- In2BiS4 [P4/nnc]: r²SCAN+rVV10 and r²SCAN vibrational frequency with the highest IR intensity 152 cm-1, integrated intensity of the strongest infrared absorption band 1113 km/mol, IR intensity summed over all modes 2859 km/mol, highest LO frequency of the IR-active modes 345 cm-1